First-principles data

Task: estimate the r2SCAN+rVV10//rev-vdW-DF2 result for the surface reaction PO(ads) → O(ads) + P(ads) on Co/Si-terminated CoSi(100) (remark: the same calculation in rev-vdW-DF2 missed its lab check; the energy of spin polarization is rev-vdW-DF2's; the slab's lower magnetic state isn't used).
Answer: forward activation barrier from the adsorbed reactant 0.29 eV

Task: estimate the RPBE//rev-vdW-DF2 result for surface reaction Ru(CH3C(CH)C(CH2)CH3)(CO)3* = Ru(CO)3* + CH3C(CH)C(CH2)CH3* at Ru(10-11).
Answer: forward activation barrier from the adsorbed reactant 0.30 eV

Task: estimate the RPBE//rev-vdW-DF2 result for the reaction Sc(Me-amd)* → Sc* + Me-amd* on Al/Sc-terminated Al3Sc(111) (Me-amd: N,N'-dimethylacetamidinate).
Answer: forward activation barrier from the adsorbed reactant 2.11 eV

Q: What does RPBE//rev-vdW-DF2 give for the reaction SiH3F(a) → SiH2F(a) + H(a) on δ-Ni2Si(100), Ni termination, b < a < c axis convention (remark: it probably has a faster way to split)?
A: The forward activation barrier from the adsorbed reactant is 0.20 eV and the transition-state level on the energy profile, with the gas-phase reactant as zero is -0.98 eV.

Task: estimate the rev-vdW-DF2 result for the reaction CH3C(CH)NCHC* → CH3C(CH)N* + CHC* on Si-terminated CoSi2(111) (remark: this method missed its lab check).
Answer: forward activation barrier from the adsorbed reactant 1.45 eV

Q: What does optB88-vdW//rev-vdW-DF2 give for cyclopentadiene dehydrogenation (CpH* → (Cp)* + H*) on Mo(110) (remark: the same calculation in rev-vdW-DF2 missed its lab check)?
A: The forward activation barrier from the adsorbed reactant is 0.32 eV and the transition-state level on the energy profile, with the gas-phase reactant as zero is -2.04 eV.

Q: What does rev-vdW-DF2 give for the reaction Al(Me-amd)(CH3)* → Al(Me-amd)* + CH3* on Ni(111) (Me-amd: N,N'-dimethylacetamidinate) (remark: this method missed its lab check)?
A: The forward activation barrier from the adsorbed reactant is 0.40 eV.

Q: What does RPBE//rev-vdW-DF2 give for the reaction SiHF2* → SiF2* + H* on W(110)?
A: The forward activation barrier from the adsorbed reactant is 0.11 eV.

Task: estimate the RPBE//rev-vdW-DF2 result for SiH2Cl2(ads) → SiH2Cl(ads) + Cl(ads) on Si-terminated NiSi2(111) (remark: the reactant is unbound in this method, so this means little).
Answer: forward activation barrier from the adsorbed reactant 0.85 eV

Task: estimate the rev-vdW-DF2 result for the dissociation step *CHNC(CH3)NC → *CH3C(N)NC + *CH on the (111) facet of Ir (remark: this method missed its lab check).
Answer: forward activation barrier from the adsorbed reactant 1.51 eV

Task: estimate the rev-vdW-DF2 result for the fragmentation of surface-bound Rh(acac)(CO)2 into Rh(CO)2 and acac adsorbates on rhodium (111) (acac: acetylacetonate) (remark: this method missed its lab check; the barrier may be too low, as DFT didn't follow the whole path; DFT didn't follow the whole path).
Answer: forward activation barrier from the adsorbed reactant 0.96 eV and transition-state level on the energy profile, with the gas-phase reactant as zero -2.31 eV

Task: estimate the RPBE//rev-vdW-DF2 result for the reaction cyclo[CH2CHCHCHCHCH]* → C6H6* + H* on Si-terminated Mo3Si(110).
Answer: forward activation barrier from the adsorbed reactant 0.81 eV

Task: estimate the optB88-vdW//rev-vdW-DF2 result for bond cleavage in MoO(NH)(OH)* yielding Mo(NH)(OH)* and O* on the Mo/N-terminated (001) facet of β-phase Mo2N (remark: the same calculation in rev-vdW-DF2 missed its lab check).
Answer: forward activation barrier from the adsorbed reactant 0.87 eV

Task: estimate the optB88-vdW//rev-vdW-DF2 result for the reaction RhCl3* → RhCl2* + Cl* on Si-terminated MnP-type RhSi(011) (axes b < a < c) precovered with 3.8 N(CH3)2 per nm² (1.58 nm² cell) (remark: the same calculation in rev-vdW-DF2 missed its lab check on clean surfaces' barriers; the layer rearranges into a higher form than its reference, and a lower one may exist; an adsorbed state may be short-lived; it may split as it lands).
Answer: forward activation barrier from the adsorbed reactant 0.20 eV

Task: estimate the r2SCAN+rVV10//rev-vdW-DF2 result for the reaction CHNH* → CH* + NH* on Si-terminated C54-TiSi2(111) (remark: the same calculation in rev-vdW-DF2 missed its lab check; the surface itself rearranges).
Answer: forward activation barrier from the adsorbed reactant 1.05 eV

Q: What does optB88-vdW//rev-vdW-DF2 give for the elementary step CH3C(CH2)OH* + * → CH2C(CH2)OH* + H* on Cu(111) (remark: the same calculation in rev-vdW-DF2 missed its lab check)?
A: The forward activation barrier from the adsorbed reactant is 1.26 eV and the transition-state level on the energy profile, with the gas-phase reactant as zero is 0.58 eV.